1. a parallel bilayer of SnS2 on H-MoTe2 in AbA BcA stacking, sites lettered from the bottom, anions in capitals, strained to a common lattice: optB86b-vdW (remark: not checked against measurements) VBM relative to the vacuum level above -5.447 eV, CBM energy referenced to the top-surface vacuum level -5.201 eV
2. vdW heterojunction of 1L SnS2 on 1L GaSe with antiparallel AbbA-CbA stacking order, stacking notation starts at the bottom, capitals mark anions, common in-plane lattice imposed on the layers: HSE06 on r2SCAN+rVV10 geometries (remark: not checked against measurements) VBM relative to the vacuum level above (at 0.24 of the way from Γ to K) -6.344 eV, layer-projected weight of the valence band maximum (VBM) on layer 1 from the bottom 93 %, layer-projected weight of the valence band maximum (VBM) on layer 2 from the bottom 7 %, conduction band minimum at M relative to the top vacuum level -5.024 eV, layer-projected weight of the conduction band minimum (CBM) on layer 1 from the bottom 2 %, layer-projected weight of the conduction band minimum (CBM) on layer 2 from the bottom 98 %
3. 3R-stacked bilayer WS2 (AbA BcB), site order: bottom to top, uppercase = anion: optB86b-vdW (remark: not checked against measurements) VBM relative to the vacuum level above -5.552 eV, CBM energy referenced to the top-surface vacuum level -4.103 eV
4. monolayer SnS in the SnS-type structure, with +2% biaxial strain applied, after relaxing an initially polar structure: PBEsol (remark: not checked against measurements) VBM relative to the vacuum level above -4.644 eV, CBM energy referenced to the top-surface vacuum level -3.338 eV
5. an SnS-type monolayer of SnTe, at -1% biaxial strain, relaxed from a polar start: HSE06 on r2SCAN+rVV10 geometries (remark: not checked against measurements) valence band maximum relative to the vacuum above (at 0.80 of the way from Γ to X) -4.141 eV, conduction-band minimum (CBM) located 0.83 of the way from Γ to Y, measured from the upper-surface vacuum level -3.229 eV
6. parallel bilayer of HfS2 on H-MoTe2 in AbA BcA stacking, stacking notation starts at the bottom, capitals mark anions, common in-plane lattice imposed on the layers: LDA (remark: not checked against measurements; rough, as the gap is nearly or fully closed) VBM relative to the vacuum level above -5.551 eV, CBM energy referenced to the top-surface vacuum level -5.545 eV
7. 1L-SnSe in the SnS-type phase, with -1% biaxial strain applied, after relaxing an initially polar structure: HSE06 on r2SCAN+rVV10 geometries (remark: not checked against measurements) valence band maximum relative to the vacuum above (at 0.78 of the way from Γ to X) -4.634 eV, conduction-band minimum (CBM) located 0.80 of the way from Γ to Y, measured from the upper-surface vacuum level -3.142 eV
8. a 4-layer stack of BN in Ab Bc Cb Bc stacking, sites lettered from the bottom, anions in capitals: rev-vdW-DF2 with spin-orbit coupling (remark: not checked against measurements) VBM energy at K with the top-side vacuum level set to zero -5.900 eV, layer-projected weight of the valence band maximum (VBM) on layer 1 from the bottom 100 %, layer-projected weight of the valence band maximum (VBM) on layer 2 from the bottom 0.00 %, layer-projected weight of the valence band maximum (VBM) on layer 3 from the bottom 0.00 %, layer-projected weight of the valence band maximum (VBM) on layer 4 from the bottom 0.00 %, conduction band minimum at M relative to the top vacuum level -1.786 eV
9. monolayer HfSe2 on a polar monolayer of α-In2Se3-type In2S3, 1×1 on 1×1 cells, the polar layer strained to fit, the polar layer's dipole away from HfSe2, which lies on its sixfold side: r2SCAN+rVV10 (remark: not checked against measurements) valence band maximum at the Γ point with respect to the top-surface vacuum level -5.912 eV, layer-projected weight of the valence band maximum (VBM) on layer 1 from the bottom 0.00 %, layer-projected weight of the valence band maximum (VBM) on layer 2 from the bottom 100 %, Γ-point CB edge position vs. top vacuum level -5.458 eV, layer-projected weight of the conduction band minimum (CBM) on layer 1 from the bottom 96 %, layer-projected weight of the conduction band minimum (CBM) on layer 2 from the bottom 4 %
10. monolayer SnS2 on a polar monolayer of CuInP2Se6, √3×√3 on 1×1 cells, rotated by 30°, the polar layer strained to fit, the polar layer's dipole away from SnS2, which lies on its side without the Cu: rev-vdW-DF2 with spin-orbit coupling (remark: not checked against measurements) valence band maximum relative to the vacuum above (at Γ in the supercell's folded zone) -5.937 eV, layer-projected weight of the valence band maximum (VBM) on layer 1 from the bottom 100 %, layer-projected weight of the valence band maximum (VBM) on layer 2 from the bottom 0.00 %, conduction band minimum relative to the vacuum above (at M in the supercell's folded zone) -5.405 eV, layer-projected weight of the conduction band minimum (CBM) on layer 1 from the bottom 9 %, layer-projected weight of the conduction band minimum (CBM) on layer 2 from the bottom 91 %
11. trilayer slab of one MoSe2 layer beneath two WSe2 layers with atomic planes in the sequence AbA BaB AbA, stacking notation starts at the bottom, capitals mark anions, common in-plane lattice imposed on the layers: r2SCAN+rVV10 (remark: not checked against measurements) valence band maximum at the Γ point with respect to the top-surface vacuum level -5.143 eV, layer-projected weight of the valence band maximum (VBM) on layer 1 from the bottom 14 %, layer-projected weight of the valence band maximum (VBM) on layer 2 from the bottom 61 %, layer-projected weight of the valence band maximum (VBM) on layer 3 from the bottom 25 %, conduction band minimum at K relative to the top vacuum level -3.967 eV, layer-projected weight of the conduction band minimum (CBM) on layer 1 from the bottom 100 %
12. 3-layer stack of WSi2N4 in AbBcBbA BcCaCcB CbBaBbC stacking, site order: bottom to top, uppercase = anion: LDA (remark: not checked against measurements) VBM relative to the vacuum level above -5.193 eV, CBM energy referenced to the top-surface vacuum level -3.279 eV
13. 1L-GeSe in the SnS-type phase, with -1% biaxial strain applied, after relaxing an initially polar structure: r2SCAN (remark: not checked against measurements) VBM relative to the vacuum level above -5.022 eV, CBM energy referenced to the top-surface vacuum level -3.380 eV
14. 3-layer MoS2 slab in the AbA-CaC-AcA stacking configuration, site order: bottom to top, uppercase = anion: HSE06 on r2SCAN+rVV10 geometries (remark: not checked against measurements) valence band maximum at the Γ point with respect to the top-surface vacuum level -5.825 eV, layer-projected weight of the valence band maximum (VBM) on layer 1 from the bottom 26 %, layer-projected weight of the valence band maximum (VBM) on layer 2 from the bottom 57 %, layer-projected weight of the valence band maximum (VBM) on layer 3 from the bottom 17 %, conduction band minimum at K relative to the top vacuum level -4.220 eV, layer-projected weight of the conduction band minimum (CBM) on layer 1 from the bottom 0.00 %
15. a 4-layer stack of WSe2 in AbA CaC AcA CaC stacking, sites lettered from the bottom, anions in capitals: LDA (remark: not checked against measurements) VBM relative to the vacuum level above -5.078 eV, CBM energy referenced to the top-surface vacuum level -4.089 eV
16. 180°-twisted PtSe2 bilayer with AbC AcB stacking, biaxial strain ε = -4%, site order: bottom to top, uppercase = anion: rev-vdW-DF2 (remark: not checked against measurements) VBM relative to the vacuum level above -5.293 eV, CBM energy referenced to the top-surface vacuum level -4.686 eV
17. stack of α-In2Se3 (fourfold side down), α-In2Se3 (fourfold side down) and α-In2Se3 (fourfold side up) (bottom to top) in AbBcA BaAcB AcBbA stacking, site order: bottom to top, uppercase = anion: LDA (remark: not checked against measurements; rough, as the gap is nearly or fully closed) VBM relative to the vacuum level above -5.013 eV, CBM energy referenced to the top-surface vacuum level -5.208 eV
18. 180°-twisted ZrSe2 bilayer with AbC AcB stacking, biaxial strain ε = +2%, site order: bottom to top, uppercase = anion: LDA (remark: not checked against measurements) VBM relative to the vacuum level above -5.748 eV, CBM energy referenced to the top-surface vacuum level -5.354 eV
19. trilayer slab of one MoS2 layer beneath two WS2 layers with atomic planes in the sequence AbA BaB AbA, stacking notation starts at the bottom, capitals mark anions, common in-plane lattice imposed on the layers: rev-vdW-DF2 (remark: not checked against measurements) VBM relative to the vacuum level above -5.465 eV, CBM energy referenced to the top-surface vacuum level -4.396 eV
20. bilayer of GaSe-type Ga2SSe (Se-Ga-Ga-S from the bottom) on H-MoTe2 in AbA CbbC stacking, stacking notation starts at the bottom, capitals mark anions, common in-plane lattice imposed on the layers: optB86b-vdW (remark: not checked against measurements) VBM relative to the vacuum level above -5.342 eV, CBM energy referenced to the top-surface vacuum level -4.370 eV
21. 180°-twisted HfS2 bilayer with AbC AcB stacking, site order: bottom to top, uppercase = anion: rev-vdW-DF2 (remark: not checked against measurements) VBM relative to the vacuum level above -6.461 eV, CBM energy referenced to the top-surface vacuum level -5.346 eV
22. a 3-layer stack of H-MoTe2 in AbA BaB AbA stacking, sites lettered from the bottom, anions in capitals: rev-vdW-DF2 with spin-orbit coupling (remark: not checked against measurements) VBM energy at K with the top-side vacuum level set to zero -4.943 eV, layer-projected weight of the valence band maximum (VBM) on layer 1 from the bottom 45 %, layer-projected weight of the valence band maximum (VBM) on layer 2 from the bottom 10 %, layer-projected weight of the valence band maximum (VBM) on layer 3 from the bottom 45 %, conduction-band minimum (CBM) located 0.60 of the way from Γ to K, measured from the upper-surface vacuum level -4.130 eV, layer-projected weight of the conduction band minimum (CBM) on layer 1 from the bottom 25 %
23. 1L-Ga2Se3 (α-In2Se3 type), with +1% biaxial strain applied, after relaxing an initially polar structure, 4-fold metal sites below 6-fold metal sites: HSE06 on r2SCAN+rVV10 geometries (remark: not checked against measurements) VBM with respect to the top-side vacuum level (at 0.33 of the way from Γ to M) -6.700 eV, Γ-point CB edge position vs. top vacuum level -4.918 eV
24. 1L-GeS in the SnS-type phase, with -2% biaxial strain applied, after relaxing an initially polar structure: HSE06 on r2SCAN+rVV10 geometries (remark: not checked against measurements) valence band maximum at the Γ point with respect to the top-surface vacuum level -5.475 eV, Γ-point CB edge position vs. top vacuum level -3.235 eV
25. vdW bilayer of InSe with zero twist angle and AbbA BccB stacking, biaxial strain ε = -2%, site order: bottom to top, uppercase = anion: optB86b-vdW (remark: not checked against measurements) VBM relative to the vacuum level above -5.931 eV, CBM energy referenced to the top-surface vacuum level -4.586 eV
26. 180°-twisted SnSe2 bilayer with AbC AcB stacking, biaxial strain ε = -4%, site order: bottom to top, uppercase = anion: rev-vdW-DF2 (remark: not checked against measurements) VBM relative to the vacuum level above -5.660 eV, CBM energy referenced to the top-surface vacuum level -5.347 eV
27. bilayer of α-In2Se3-type In2S3 (fourfold side down) on α-In2Se3-type In2S3 (fourfold side up) in AcBbA CbBaC stacking, site order: bottom to top, uppercase = anion: rev-vdW-DF2 with spin-orbit coupling (remark: not checked against measurements; a layer's own planes slip at some shifts, so it may keep its form only by symmetry) VBM with respect to the top-side vacuum level (at 0.29 of the way from Γ to M) -7.182 eV, layer-projected weight of the valence band maximum (VBM) on layer 1 from the bottom 50 %, layer-projected weight of the valence band maximum (VBM) on layer 2 from the bottom 50 %, Γ-point CB edge position vs. top vacuum level -6.298 eV, layer-projected weight of the conduction band minimum (CBM) on layer 1 from the bottom 50 %, layer-projected weight of the conduction band minimum (CBM) on layer 2 from the bottom 50 %
28. bilayer of WSSe (S-W-Se from the bottom) on WSSe (Se-W-S from the bottom) in AbA CbC stacking, site order: bottom to top, uppercase = anion: HSE06 on r2SCAN+rVV10 geometries (remark: not checked against measurements) valence band maximum at the Γ point with respect to the top-surface vacuum level -4.962 eV, layer-projected weight of the valence band maximum (VBM) on layer 1 from the bottom 50 %, layer-projected weight of the valence band maximum (VBM) on layer 2 from the bottom 50 %, conduction band minimum at K relative to the top vacuum level -3.270 eV, layer-projected weight of the conduction band minimum (CBM) on layer 1 from the bottom 50 %, layer-projected weight of the conduction band minimum (CBM) on layer 2 from the bottom 50 %
29. a parallel bilayer of PtS2 on GaS in AbbA BcA stacking, sites lettered from the bottom, anions in capitals, strained to a common lattice: optB86b-vdW (remark: not checked against measurements) VBM relative to the vacuum level above -6.207 eV, CBM energy referenced to the top-surface vacuum level -4.750 eV
30. an antiparallel bilayer of HfSe2 in AbC AcB stacking, under a vertical pressure of 4 GPa, sites lettered from the bottom, anions in capitals: LDA (remark: not checked against measurements) VBM relative to the vacuum level above -5.451 eV, CBM energy referenced to the top-surface vacuum level -5.263 eV
31. vdW heterobilayer (top layer PtSe2, bottom layer ZrS2, 0° twist, AbC BcA stacking), stacking notation starts at the bottom, capitals mark anions, common in-plane lattice imposed on the layers: rev-vdW-DF2 (remark: not checked against measurements) VBM relative to the vacuum level above -5.804 eV, CBM energy referenced to the top-surface vacuum level -5.366 eV
32. single-layer ZrS2 stacked on polar single-layer Ga2Se3 with the α-In2Se3 structure, (1×1)/(1×1) cell, lattice mismatch taken up by the polar layer, its dipole and fourfold-coordinated side facing ZrS2: r2SCAN+rVV10 (remark: not checked against measurements; rough, as the gap is nearly or fully closed) VBM with respect to the top-side vacuum level (at 0.24 of the way from Γ to M) -5.303 eV, layer-projected weight of the valence band maximum (VBM) on layer 1 from the bottom 100 %, layer-projected weight of the valence band maximum (VBM) on layer 2 from the bottom 0.00 %, conduction band minimum at M relative to the top vacuum level -5.313 eV, layer-projected weight of the conduction band minimum (CBM) on layer 1 from the bottom 1 %, layer-projected weight of the conduction band minimum (CBM) on layer 2 from the bottom 99 %